Simulation summary

When amorphous In49Sn37Si14 oxide is calculated with r2SCAN+rVV10 (remark: a learned potential made the glass), the density is 6.14 g/cm³.
We ran r2SCAN with HSE06's shift on a-Al₃₁.₆Mg₁₀.₅O₅₇.₉ (remark: a learned potential made the glass) and found that its theoretical Tauc gap is 5.238 eV and its refractive index at 633 nm is 1.657.
When a-Zr₃₁.₁La₂.₇O₆₆.₂ is calculated with r2SCAN+rVV10 (remark: a learned potential made the glass; this method failed its lab check; its conductivities tend to be low), the Allen-Feldman thermal conductivity at 300 K is 1.00 W/(m K) and the thermal diffusivity at 300 K is 0.405 mm²/s.
When Ni on La's site in amorphous La2O3 (mean over sites) is calculated with DFT-HSE06 (remark: this method failed its lab check; a learned potential made the glass; only 2 of 5 sites gave a value), the effective correlation energy U (charge 0) is 0.73 eV.